With GGA-PBE, we obtain for CaCdPF [P4/nmm] a formation energy per atom of -1.74 eV atom⁻¹.

Measurements on Mn4N (Pm-3m) find a formation enthalpy of -30.3 kcal/mol (298 K). With revPBE, we obtain for tetramanganese nitride (Mn4N) [P-43m] (remark: doubtful: it includes the strain energy of another functional's geometry) a formation energy per atom of 0.28 eV atom⁻¹.

Calculations on Ba2HfMnO6 [P4/mmm] with BLYP (remark: not the ground state; doubtful: it includes the strain energy of another functional's geometry) yield a formation energy per atom of -2.99 eV atom⁻¹.

With revPBE+D3(BJ), we obtain for Ca2AgPb [Amm2] (remark: doubtful: it includes the strain energy of another functional's geometry) a formation energy per atom of -0.40 eV atom⁻¹.

With MACE-MPA-0 (machine-learned potential), we obtain for BaCaSn2O6 [P4mm] a formation energy per atom of -2.29 eV atom⁻¹.

With PET-OMat-S (machine-learned potential), we obtain for Pd2PtNiGe2 [P-6m2] a formation energy per atom of -0.35 eV atom⁻¹.

Calculations on Ta3WSe8 [Cmmm] with r²SCAN yield a formation energy per atom of -0.56 eV atom⁻¹.

Calculations on MgZnRh4O8 [F-43m] with MACE-MPA-0 (machine-learned potential) yield a formation energy per atom of -1.22 eV atom⁻¹.

With GGA-PBEsol, we obtain for TiCrN2 [P3m1] (remark: doubtful: it includes the strain energy of another functional's geometry) a formation energy per atom of -0.96 eV atom⁻¹.

Calculations on TaNbGa6 [P4/mmm] with WC (remark: doubtful: it includes the strain energy of another functional's geometry) yield a formation energy per atom of -0.28 eV atom⁻¹.

With GGA-PBEsol, we obtain for PtFeNi6 [Cmmm] a formation energy per atom of -0.06 eV atom⁻¹.

With BLYP, we obtain for Mg2SSe [P3m1] a formation energy per atom of -1.57 eV atom⁻¹.

Calculations on TaSnTe4 [P-6m2] with rev-vdW-DF2 yield a formation energy per atom of -0.11 eV atom⁻¹.

With MACE-MPA-0 (machine-learned potential), we obtain for Sc2GaN3 [P-6m2] a formation energy per atom of -1.30 eV atom⁻¹.

With GGA-PBE, we obtain for NbAlN [P4/nmm] a formation energy per atom of -0.58 eV atom⁻¹.

With MACE-MPA-0+D3(BJ) (machine-learned potential), we obtain for ScPb2TaO6 [Pmm2] a formation energy per atom of -2.56 eV atom⁻¹.

Experiment gives LiNbO3 (R3c) a formation enthalpy of -1338 kJ/mol. With r²SCAN, we obtain for paraelectric LiNbO3 [R-3c] (remark: doubtful: it includes the strain energy of another functional's geometry) a formation energy per atom of -2.83 eV atom⁻¹.

With WC, we obtain for CoPb [Pm-3m] a formation energy per atom of 0.55 eV atom⁻¹.

With GGA-PBE, we obtain for CuSc2PbO6 [P-6m2] a formation energy per atom of -1.93 eV atom⁻¹.

With revTPSS, we obtain for Mg2CdFeO4 [P4/mmm] (remark: doubtful: it includes the strain energy of another functional's geometry) a formation energy per atom of -1.23 eV atom⁻¹.

With PBE+U, we obtain for SrNi2O3 [Pmmn] a formation energy per atom of -1.64 eV atom⁻¹.

With DFT-LDA, we obtain for MoReS4 [P-6m2] (remark: doubtful: it includes the strain energy of another functional's geometry) a formation energy per atom of -0.80 eV atom⁻¹.

With SCAN, we obtain for RbMn2AsSe [I-4m2] (remark: not the ground state; doubtful: it includes the strain energy of another functional's geometry) a formation energy per atom of -0.44 eV atom⁻¹.

With MACE-MPA-0 (machine-learned potential), we obtain for Ba2TiPbO6 [P4mm] a formation energy per atom of -2.53 eV atom⁻¹.

Calculations on MgCuO2 [P-6m2] with revPBE (remark: doubtful: it includes the strain energy of another functional's geometry) yield a formation energy per atom of -1.43 eV atom⁻¹.

Calculations on Ti2MnFe [P4/mmm] with vdW-DF-C09 (remark: doubtful: it includes the strain energy of another functional's geometry) yield a formation energy per atom of -0.40 eV atom⁻¹.

Calculations on Hf5Al2C3 [R-3m] with r²SCAN yield a formation energy per atom of -0.88 eV atom⁻¹.

Calculations on GeBi2Se2Te2 [Imm2] with PET-OMAD-S (machine-learned potential) yield a formation energy per atom of -0.15 eV atom⁻¹.

With MACE-MPA-0+D3(BJ) (machine-learned potential), we obtain for GaScO3 [R-3] a formation energy per atom of -2.89 eV atom⁻¹.

With MACE-MPA-0 (machine-learned potential), we obtain for ZrTiN2 [P3m1] a formation energy per atom of -1.72 eV atom⁻¹.

With GGA-PBE, we obtain for Ba2HfTiO6 [Fm-3m] (remark: doubtful: it includes the strain energy of another functional's geometry) a formation energy per atom of -3.31 eV atom⁻¹.

Calculations on ZrTi3CrN5 [I4mm] with r²SCAN (remark: doubtful: it includes the strain energy of another functional's geometry) yield a formation energy per atom of -1.67 eV atom⁻¹.